Calculated properties

Calculations on Ca₂CoI₆ in P3̄1m, no. 162 (pressure: 1 GPa) with MVS yield a largest local spin magnetic moment μ_spin of 2.595 μ_B.

With DFT-r2SCAN, we obtain for In₂PbZrO₆ in R3, no. 146 (in the Sc₂PbZrO₆ lattice) a 50th-percentile optical transition energy of 7.421 eV.

Calculations on Y3Si2C2 in I4/mmm with SevenNet-l3i5 (machine-learned potential) (remark: without LO-TO splitting) yield a top zone-centre optical mode of 906 1/cm.

With DFT-PBEsol, we obtain for TiMnSb in P4/nmm, no. 129 (shear strain of +2.25% between the [001] and [100] directions) an electronic DOS in a window of about ±0.2 eV centered on the Fermi energy of 0.579 states/eV per atom, a ΔE vs. the undeformed cell of 0.643 meV per atom and a tangential stress of 0.523 GPa.